With r2SCAN on HSE06 geometries, we obtain for the point defect Cd_Ge in germanium (at the measured lattice, charge 0, spin 1, about C3v symmetry, nucleus: Ge with 4 Ge at 2.45 Å, 6.12 Å from the atom with the most spin, mean of 6 alike) (remark: probably depends on the cell's size; sensitive to the k-mesh; the isotropic part lacks core polarization) an isotropic ⁷³Ge hyperfine constant of -0.69 MHz and a ⁷³Ge axial hyperfine parameter b (defined by A∥ = a + 2b) of -0.60 MHz.